Computed values

compound, space group, case, method, remark, result
monoclinic GaAl2B2N5, "Cm, monoclinic", -, DFT-HSE06, -, lowest optical phonon at the zone centre (negative if imaginary) 183.3 cm⁻¹
BaAu2GaGe, I-4m2, "-2.25% biaxial strain in the (110) plane, other dimensions held", SevenNet-0 (machine-learned potential), -, lowest optical phonon at the zone centre (negative if imaginary) 43.82 cm⁻¹
Hf6PtAl2, P-62m, -, PET-MAD-S 1.6 (machine-learned potential), -, lowest optical phonon at the zone centre (negative if imaginary) 79.27 cm⁻¹
rhombohedral Cd4Zn3S7 (cadmium zinc sulfide), "R3m, rhombohedral", -, DFT-r2SCAN, -, lowest optical phonon at the zone centre (negative if imaginary) 25.19 cm⁻¹; mean lattice thermal conductivity at 300 K 6.444 W/(m K); lattice thermal conductivity across the c axis at 300 K 6.997 W/(m K); lattice thermal conductivity along the c axis at 300 K 5.338 W/(m K); mean lattice thermal conductivity at 300 K with a single isotope of each element 6.641 W/(m K)
tetragonal WVPd4 intermetallic, "P4/mmm, tetragonal", -, PET-OMAD-S (machine-learned potential), -, lowest optical phonon at the zone centre (negative if imaginary) 64.32 cm⁻¹
orthorhombic Nb5Cu intermetallic, "Cmmm, orthorhombic", -, DFT-HSE06, -, lowest optical phonon at the zone centre (negative if imaginary) 111.0 cm⁻¹
tetragonal ZrGeO4 (zirconium germanate), "I4_1/amd, tetragonal", +0.5% (001) biaxial strain, DFT-PBEsol, -, lowest optical phonon at the zone centre (negative if imaginary) 106.4 cm⁻¹; mean lattice thermal conductivity at 300 K 13.46 W/(m K); lattice thermal conductivity across the c axis at 300 K 12.38 W/(m K); lattice thermal conductivity along the c axis at 300 K 15.62 W/(m K); mean lattice thermal conductivity at 300 K with a single isotope of each element 13.67 W/(m K)
Y3PdIn2Al3, P-62m, -, DFT-PBEsol, -, lowest optical phonon at the zone centre (negative if imaginary) 100.0 cm⁻¹; resistivity from phonons at 300 K (in the basal plane) 29.71 μΩ cm; resistivity from phonons at 300 K (along c) 38.53 μΩ cm; electron-phonon coupling constant λ 0.218; electrons' mean free path at 300 K 9.437 nm
rhombohedral Cs2Na2HgP2 (cesium sodium mercury phosphide), "R-3m, rhombohedral", -, r²SCAN+D3(BJ), -, lowest optical phonon at the zone centre (negative if imaginary) 40.05 cm⁻¹; mean electronic relative permittivity 5.076; long-wavelength refractive index (mean over directions) 2.253
K2Mg2Si2O7, P-31m, -, PET-OMAD-S (machine-learned potential), -, lowest optical phonon at the zone centre (negative if imaginary) 129.8 cm⁻¹; mean lattice thermal conductivity at 300 K 6.421 W/(m K); lattice thermal conductivity across the c axis at 300 K 5.474 W/(m K); lattice thermal conductivity along the c axis at 300 K 8.315 W/(m K); mean lattice thermal conductivity at 300 K with a single isotope of each element 6.509 W/(m K)
half-Heusler MgPtSb, -, -, DFT-PBEsol, -, lowest optical phonon at the zone centre (negative if imaginary) 137.2 cm⁻¹
WAlO4, C2/m, +1% biaxial strain in the (010) plane, DFT-PBEsol, -, lowest optical phonon at the zone centre (negative if imaginary) 154.2 cm⁻¹
orthorhombic CsNa2P (cesium sodium phosphide), "Pmmn, orthorhombic", -, PBEsol+D3(BJ), -, lowest optical phonon at the zone centre (negative if imaginary) 47.29 cm⁻¹
MoFe2Al, Fm-3m, -, PET-OMat-S (machine-learned potential), not the ground state, lowest optical phonon at the zone centre (negative if imaginary) 176.3 cm⁻¹
orthorhombic ordered Ga0.75Al0.25Sb, "Amm2, orthorhombic", under uniaxial strain of -1.2% in the [001] direction, PET-OMAD-S (machine-learned potential), -, lowest optical phonon at the zone centre (negative if imaginary) 41.32 cm⁻¹
Co2Fe, C2/c, -1.2% uniaxial strain along [010], EAM (force field), -, lowest optical phonon at the zone centre (negative if imaginary) 93.17 cm⁻¹
monoclinic SOCl2 (thionyl chloride), "P2_1/m, monoclinic", -, r²SCAN+D3(BJ), -, lowest optical phonon at the zone centre (negative if imaginary) 39.81 cm⁻¹
tetragonal Ba3ZnN2O, "P4/mmm, tetragonal", -, SevenNet-0 (machine-learned potential), -, lowest optical phonon at the zone centre (negative if imaginary) -50.97 cm⁻¹
As4Se3Te3, Cm, "-3% biaxial strain in the (100) plane, other dimensions held", rVV10, -, lowest optical phonon at the zone centre (negative if imaginary) 36.41 cm⁻¹
cubic Ag3VSe4 (silver vanadium selenide), "P-43m, cubic", -, DFT-PBEsol, -, lowest optical phonon at the zone centre (negative if imaginary) 38.85 cm⁻¹; birefringence (extraordinary less ordinary index) 0.000
trigonal In4NP2As, "P3m1, trigonal", -, DFT-HSE06, -, lowest optical phonon at the zone centre (negative if imaginary) 39.52 cm⁻¹
trigonal Pb2SnSe2Te, "P-3m1, trigonal", -, SevenNet-0 (machine-learned potential), -, lowest optical phonon at the zone centre (negative if imaginary) -30.28 cm⁻¹
monoclinic GePb2Te3, "C2/m, monoclinic", constrained to the GeSn2Te3 lattice, DFT-PBEsol, -, lowest optical phonon at the zone centre (negative if imaginary) 54.55 cm⁻¹
Pt3Ni2Cu, P4/mmm, -, DFT-PBEsol, -, lowest optical phonon at the zone centre (negative if imaginary) 67.94 cm⁻¹
tetragonal WRuAg2 intermetallic, "I-4m2, tetragonal", -, DFT-HSE06, -, lowest optical phonon at the zone centre (negative if imaginary) 92.86 cm⁻¹
rhombohedral V5Si (vanadium silicide), "R-3m, rhombohedral", constrained to the Ti5Si lattice, HISS, "doubtful: a control may not isolate what it is meant to, or may not be quite as described", lowest optical phonon at the zone centre (negative if imaginary) -170.9 cm⁻¹
tetragonal YZnSn2 intermetallic, "P4/nmm, tetragonal", -1% (001) biaxial strain, DFT-PBEsol, -, lowest optical phonon at the zone centre (negative if imaginary) 58.43 cm⁻¹
rhombohedral ordered SnS0.2Se0.6Te0.2, "R3m, rhombohedral", -, DFT-r2SCAN, -, lowest optical phonon at the zone centre (negative if imaginary) 30.30 cm⁻¹
rhombohedral LiLu2NbO6 (lithium lutetium niobium oxide), "R3, rhombohedral", constrained to the LiLa2NbO6 lattice, DFT-PBEsol, -, lowest optical phonon at the zone centre (negative if imaginary) 110.0 cm⁻¹; mean electronic relative permittivity 4.564; long-wavelength refractive index (mean over directions) 2.136; birefringence (extraordinary less ordinary index) -0.112
rhombohedral Sr3Bi2O4Te2, "R-3m, rhombohedral", -, r²SCAN+D3(BJ), -, lowest optical phonon at the zone centre (negative if imaginary) 17.43 cm⁻¹
tetragonal LaLuCu2O2Se2, "P4mm, tetragonal", +1% (100) biaxial strain, r²SCAN+D4, -, lowest optical phonon at the zone centre (negative if imaginary) 46.12 cm⁻¹; mean electronic relative permittivity 7.302; long-wavelength refractive index (mean over directions) 2.702
tetragonal ordered GaP0.5As0.25Sb0.25, "P-4m2, tetragonal", -, PET-OMat-S (machine-learned potential), -, lowest optical phonon at the zone centre (negative if imaginary) 56.31 cm⁻¹; mean lattice thermal conductivity at 300 K 18.20 W/(m K); lattice thermal conductivity across the c axis at 300 K 20.64 W/(m K); lattice thermal conductivity along the c axis at 300 K 13.32 W/(m K); mean lattice thermal conductivity at 300 K with a single isotope of each element 18.57 W/(m K)